Calculated properties

Calculations on intermetallic NbAu5 (space group Cmmm) (-2.4% uniaxial strain along [001]) with r2SCAN+D3(BJ) yield a V/N of 17 Å^3/atom.

With PBEsol, we obtain for lithium radium lead selenide (Li2RaPbSe4) (space group I-42m) a calculated direct band gap of 0.641 eV.

Calculations on Sc3AlGeO8 (space group Cm) with MACE-MPA-0+D3(BJ) (machine-learned potential) yield a V/N of 11 Å^3/atom.

Calculations on RbKSiF2Cl4 (space group Cm) with PBEsol (remark: doubtful) yield a hole eff. mass (directional harmonic avg.) of 1.494 m_e.